[PBEsol+DMFT] NbAu2 [P6/mmm], Re_Au, 16.7% Re: largest local d moment surviving at long times in the paramagnet = 0.100 μB, largest instantaneous d-shell magnetic moment = 1.758 μB